DFT results

1. InK3Se3 (C2/m, monoclinic): r2SCAN+rVV10 formation energy from the elements -1.24 eV per atom
2. PtSSe2Y4 (P2/m, monoclinic): r²SCAN formation energy from the elements -1.92 eV per atom
3. AgScSn2 (P4/mmm, tetragonal): r²SCAN formation energy from the elements -0.32 eV per atom
4. CaIn2P2 (R-3m, rhombohedral): r2SCAN+rVV10 formation energy from the elements -0.77 eV per atom
5. KO6Se2Tl3 (P-3m1, trigonal): r²SCAN formation energy from the elements -1.07 eV per atom
6. V6CrFe5 (Immm): r²SCAN formation energy from the elements -0.07 eV per atom
7. Cr2Rh9Zn (P4/mmm): r²SCAN formation energy from the elements -0.15 eV per atom
8. FeI6Mg2 (C2/m, monoclinic): r2SCAN+U+rVV10 formation energy from the elements -0.96 eV per atom
9. CrCsOP2S6 (C2, monoclinic): r2SCAN+rVV10 formation energy from the elements -0.82 eV per atom
10. Ca3Ga2Ni4 (C2/m, monoclinic): r²SCAN formation energy from the elements -0.36 eV per atom
11. VCoB2 (Pnma): r²SCAN formation energy from the elements -0.50 eV per atom
12. LiSr2OsO6 (Fm-3m): r²SCAN formation energy from the elements -2.24 eV per atom
13. GeRu5Sc6 (Immm, orthorhombic): r²SCAN formation energy from the elements -0.66 eV per atom
14. MoNiZr4 (F-43m, cubic): r²SCAN formation energy from the elements -0.19 eV per atom
15. La6Au2Al (Immm): r²SCAN formation energy from the elements -0.47 eV per atom
16. FeF4 (P21/c): r2SCAN+U+rVV10 formation energy from the elements -2.08 eV per atom
17. La2Pd6AuB (C2/m): r²SCAN formation energy from the elements -0.70 eV per atom
18. K3O8SnTl3 (R-3m, rhombohedral): r²SCAN formation energy from the elements -1.32 eV per atom
19. PdV5 (Cmmm, orthorhombic): r²SCAN formation energy from the elements -0.10 eV per atom
20. B2MnNi5O10 (Pmc2_1, orthorhombic): r2SCAN+U formation energy from the elements -1.76 eV per atom
21. Co3CuLa6 (P2_1/m, monoclinic): r²SCAN formation energy from the elements 0.04 eV per atom
22. C26H40O2 (P-1, triclinic): r2SCAN+rVV10 formation energy from the elements -0.17 eV per atom
23. CeGd3S4 (C2/m, monoclinic): r²SCAN formation energy from the elements -2.29 eV per atom
24. Cs2Np3PbS8 (R3m, rhombohedral): r2SCAN+rVV10 formation energy from the elements -1.55 eV per atom
25. Mg2Pd9Cu (P4/mmm): r²SCAN formation energy from the elements -0.33 eV per atom
26. Mg5Rh2 (Ibam, orthorhombic): r²SCAN formation energy from the elements -0.33 eV per atom
27. CuGdPbSe3 (Cmcm, orthorhombic): r2SCAN+rVV10 formation energy from the elements -1.17 eV per atom
28. AgRhSe2 (P6_3/mmc, hexagonal): r²SCAN formation energy from the elements -0.36 eV per atom
29. CInNiRh2 (P4/mmm, tetragonal): r²SCAN formation energy from the elements -0.13 eV per atom
30. MnSb5U3 (P6_3/mcm, hexagonal): r²SCAN formation energy from the elements -0.59 eV per atom
31. Ga4Ir4Mg3 (Immm, orthorhombic): r²SCAN formation energy from the elements -0.44 eV per atom
32. Co2O3 (Pbcn, orthorhombic): r2SCAN+U formation energy from the elements -1.13 eV per atom